With MACE-MPA-0 (machine-learned potential), we obtain for a neutral missing niobium atom (v_{Nb}) in NbWS4 [P-6m2] (24-atom supercell, referenced to the pure elements) (remark: doubtful: it includes the strain energy of another functional's geometry) an E_f of 5.7 eV.
With DFT-LDA, we obtain for a freestanding sheet of TiSn2Se6 [C2/m] (layer count 2) a workfunction of 5.8 eV.
With GGA-PBE, we obtain for FePd3 [Pmmm] a density of states N(E) averaged over approximately EF ± 0.4 eV of 0.932 states/eV per atom, a spin polarisation in the vicinity of the Fermi level of -39.21 % and a maximum site-projected spin moment of 3.191 Bohr magnetons. Experiment gives FePd3 (Cu3Au (L1_2) type, ordered, Pm-3m) an ordered moment of 3 μB (for Fe, extrapolated to 0 K, neutron diffraction and magnetization).
Calculations on hafnium titanate(001) [P2_1] (film thickness 15.1 Å) with GGA-PBEsol yield an electron affinity of 1.8 eV.
Calculations on Nb2WCN2 [P3m1] with GGA-PBE yield a V/N of 11 Å³ per atom.
With GGA-PBE, we obtain for the (11-20) surface of Ga3Al2Sb5 [R3m] (6.5 Å film) (remark: doubtful: it includes the strain energy of another functional's geometry) an E_surf of 0.5 J/m².
With r2SCAN+rVV10, we obtain for a neutral Ge-on-Sn antisite (next to 4 Ge) in Sn2Ge5Si [R3m] (32-atom cell, from the pure elements) (remark: doubtful: it includes the strain energy of another functional's geometry) an E_f of -0.1 eV.
With GGA-PBE, we obtain for antifluorite diiridium phosphide(111) (film thickness 19.4 Å) an E_surf of 1.8 J/m².
With rev-vdW-DF2, we obtain for a freestanding sheet of NbBiCl [P3m1] (1-layer-thick film) a density of states N(E) averaged over approximately EF ± 0.2 eV of 0.580 states/eV per atom.
With r²SCAN, we obtain for a substitutional germanium impurity at the silicon site (Ge_{Si}) in sillimanite (Al2SiO5) [Pnma] (site fraction 1/4) (remark: doubtful) a substitution energy E_sub of 3.9 eV.
With SevenNet-l3i5 (machine-learned potential), we obtain for ZrMoTe8 [P422] a V/N of 31 Å³ per atom.
Calculations on the (001) surface of diamond cubic Si [Fd-3m] (13.7 Å film, hydrogen-capped) with GGA-PBE yield an electron affinity of 3.9 eV.